Simulation summary

r2SCAN predicts that a neutral Si monovacancy in Na5Tb4Si4O16F (I-4) (Si-rich regime) has a change in total magnetic moment excluding 4f moments of 0.0 Bohr magnetons.